r²SCAN+rVV10 gives a Pbcn Hf0.5Zr0.5O2 (001) slab in vacuum (6 cation layers) (indexed on a 5.0 × 5.7 × 5.2 Å cell, Hf and Zr in alternate planes, bare) (remark: not checked against measurements) a surface stress along the cell's 4.95 Å edge (positive if tensile) of 1.17 N/m, a surface stress perpendicular to the cell's 4.95 Å edge (positive if tensile) of -1.58 N/m and a magnitude of the shear surface stress along the cell's 4.95 Å edge of 0.01 N/m.